Calculated properties

When ZnAl2SnN4 (I-42m) is calculated with PET-MAD-S 1.6 (machine-learned potential), the lowest optical phonon at the zone centre (negative if imaginary) is 176.8 cm⁻¹.